Simulation summary

formula  space group  system  functional  remark  result
amorphous Ga-Zn-O with Ga:Zn = 5:1  -  O atom (neighbours Ga at 1.86 Å (which has 4 O), Ga at 1.90 Å (4 O), Ga at 2.08 Å (5 O); 1.71 Å from the defect) at an O vacancy (charge +1; the missing O was bonded to 2 Ga and 1 Zn; nearest metals Ga at 1.7 Å, Ga at 2.5 Å, Zn at 2.8 Å, Ga at 3.4 Å and Ga at 3.6 Å)  r²SCAN  not checked against measurements; a learned potential made the glass; it may ionize in a larger cell; this form is never the stable one in HSE06  isotropic ¹⁷O hyperfine constant a_iso -134 MHz; ¹⁷O hyperfine tensor eigenvalue closest to zero -126 MHz; intermediate-magnitude principal value of the ¹⁷O hyperfine tensor -126 MHz; principal ¹⁷O hyperfine coupling constant of largest magnitude -151 MHz
wurtzite ZnO  P63mc, #186  Cu-on-Zn substitution complexed with a H interstitial (Cu_Zn–H_i), energetically preferred configuration in each charge state  DD-r2SCAN  not checked against measurements  algebraically smallest eigenvalue of P_ij, the elastic dipole tensor, in the 0 charge state (positive if the crystal expands) 3.8 eV; intermediate eigenvalue of the elastic dipole tensor in charge state 0 (positive for lattice expansion) 7.0 eV; P_1 in the 0 charge state (elastic dipole principal values ordered P_1 ≥ P_2 ≥ P_3, positive for dilatation of the crystal) 7.9 eV
MoOCl4/CO thermal ALD process for Mo on Mo(110)  -  doses: 10 Pa for 2 s then 100 Pa for 10 s, with 5 s purges  a mean-field microkinetic model on r2SCAN+rVV10//rev-vdW-DF2 (worse than guessing on published processes)  this model missed its lab check; saturation is unsure, as dense layers rebuild the surface; no growth of Mo; that may be false, as this functional puts deposition too far uphill  net growth per cycle (GPC) of Mo at 400 °C 0.00 atoms/nm²
amorphous In-Ga-O with In:Ga = 1:5  -  O atom (bonded to 2 In and 2 Ga at 1.87 to 2.25 Å), melt-quench model no. 2, without defects  LAK on r2SCAN geometries  such values missed their lab check; a learned potential made the glass  C_Q(¹⁷O) -3.22 MHz
amorphous HfO2 with 6.7 OH per nm²  -  reaction O-[C6H11]* + Ru(EtCp)2 → O-Ru(EtCp)* + [C6H11]EtCp (Ru(EtCp)2 = bis(ethylcyclopentadienyl)ruthenium) at a full inhibitor layer of 3-hexyne (bound by hexyne + H* → C6H11*; 2.5 per nm²), less one molecule per cell,, 1.19 nm² cell  rev-vdW-DF2//r2SCAN+rVV10  not checked against measurements; crowded by its periodic images; one patch of a glass that a learned potential made  activation barrier from the adsorbed state 3.29 eV
Cu(acac)2 adsorbed on Al-terminated θ-CuAl2(001) precovered with 10.9 O per nm²  -  1.83 nm² cell, acac: acetylacetonate  RPBE//rev-vdW-DF2  the same calculation in rev-vdW-DF2 missed its lab check on clean surfaces; the surface itself rearranges; the layer rearranges into a lower form than its reference; an adsorbed state may be short-lived; it may split as it lands; a bond is so stretched that an adsorbate may be little more than its pieces; it binds differently on the clean surface  adsorption energy penalty vs. the clean surface (positive = weaker binding) 0.32 eV
gaseous Ru(O)H  -  name: hydridooxoruthenium  r2SCAN-D4//ωB97X-D3(BJ)  not checked against measurements  IP_vert 9.24 eV; electron affinity at the fixed neutral geometry 1.27 eV
SiO2-on-silicon system with (001) substrate orientation  -  Si atom (bonded to 3 O at 1.63 to 1.64 Å and 1 Si at 2.42 Å; 1.4 Å from the defect's centre; 3.9 Å into the amorphous SiO2 from the interface) at an O vacancy (charge 0; 3.1 Å into the amorphous SiO2 from the interface) in a stack  HSE06 ΔSCF  atoms' shifts narrowly missed their lab check; one small model of the interface; the frozen core made Si's shifts 12% too large in test molecules; includes this model's interface dipole  Si 2p binding energy shift with respect to the average in the interior of defect-free silicon 3.40 eV